DFT results

formula & system & theory & remark & result \\
\hline
otherwise clean InN(10-10) surface & reaction H2O(g) + H* → OH* + H2(g) (exchange with a surface group; the molecule's H atom bonds to the surface group's H atom, and the rest of the molecule stays on the surface) at a surface In atom, 1.61 nm² supercell & r2SCAN+rVV10 & - & zero-point correction to the activation barrier (from the adsorbed state) -0.11 eV; zero-point correction to the transition-state energy (relative to the separated reactants) -0.01 eV; zero-point correction to the adsorption energy before reaction 0.10 eV; zero-point correction to the reaction energy (from the separated reactants to the separated products) -0.11 eV \\
fivefold-coordinated site on the α-AlF$_{3}$ (01-12) surface & ligand transfer F* + AlCl(CH3)2 → Cl* + AlF(CH3)2, which hands Cl to a top Al atom (originally bonded to 5 F; already with 2 Cl in place of as many F), 1.92 nm² supercell & r2SCAN+rVV10 & other bonds change too & zero-point correction to the activation barrier (from the adsorbed state) -0.01 eV; zero-point correction to the transition-state energy (relative to the separated reactants) 0.05 eV \\